Simulation summary

DFT-PBEsol run on chalcopyrite silver gallium telluride finished: Hill shear modulus = 18.12 GPa, Young's modulus E in the Hill approximation = 48.41 GPa, single-crystal elastic constant C11 = 65.70 GPa, single-crystal elastic constant C12 = 41.68 GPa, single-crystal elastic constant C13 = 41.49 GPa, single-crystal elastic constant C33 = 61.97 GPa
PET-OMat-S (machine-learned potential) run on ordered Hf0.75Zr0.25N (#44) finished: Hill shear modulus = 143.5 GPa, Young's modulus E in the Hill approximation = 358.4 GPa, Voigt-Reuss-Hill Poisson ratio ν_VRH = 0.249, polycrystalline longitudinal sound velocity = 5.985 km/s, aggregate shear-wave velocity VS = 3.461 km/s, elastic Debye temperature θD = 502.0 K